Calculated properties

formula  symmetry  case  functional  shortest Br–Ti separation, defect charge +1 [Å]  off-center displacement of Br (charge state +1) [Å]
anatase titania  I41/amd, #141  oxygen-site bromine  HSE  2.40  0.81